Pd; PBEsol; average DOS within approximately ±0.2 eV of the Fermi level: 2.263 states/eV per atom; average Fermi velocity: 2.778 10⁵ m/s
t-HfO2(100), t_film = 12.4 Å; HSE06@PBE; CBM depth below vacuum: 1.38 eV; vs experimental value: HfO2 (phase not stated): electron affinity 2.7 eV
brucite MgH2O2 (space group P-3m1), sheet, 2 layers; LDA (remark: doubtful); hole effective mass (harmonic mean over directions): 1.058 m0
NaLiGaH2 (space group I4mm), (110) surface, 4.3 Å film; PET-OMat-S (machine-learned potential); specific surface energy: 0.32 J/m²